Simulation summary

beta1-Cu3Al (Fm-3m), r2SCAN structure | r2SCAN + Boltzmann transport with a constant mean free path (remark: this method missed its lab check; the lattice has imaginary phonons at 295 K in one or more functionals) | single-band carrier concentration at 295 K from the absolute value of the mean RH 12.7 ×10²² cm⁻³ | Hall mobility at 295 K divided by the mean free path in nm 0.687 cm2/V·s
Zr₅Sb₃Se (P6₃/mcm, #193), r2SCAN structure | LAK + Boltzmann transport with a constant mean free path (remark: the same calculation in r2SCAN missed its lab check) | single-band carrier concentration at 295 K from the absolute value of the mean RH 6.52 ×10²² cm⁻³ | Hall mobility at 295 K divided by the mean free path in nm 0.459 cm2/V·s